Computed values

Within PET-OMat-S (machine-learned potential), HfIr [P4/mmm] (on the lattice of NbIr) is found to have an elastic constant C44 of 59.60 GPa, a νH of 0.377, an isotropic aggregate VP of 4.429 km s⁻¹, a shear sound speed (polycrystalline) of 1.967 km s⁻¹ and a Debye temperature from elastic constants of 261.2 K.
F6MoNi [R-3] was studied in MACE-MPA-0 (machine-learned potential), where its elastic constant C44 equals 32.54 GPa, its νH equals 0.132, its isotropic aggregate VP equals 3.865 km s⁻¹, its shear sound speed (polycrystalline) equals 2.517 km s⁻¹ and its Debye temperature from elastic constants equals 338.9 K.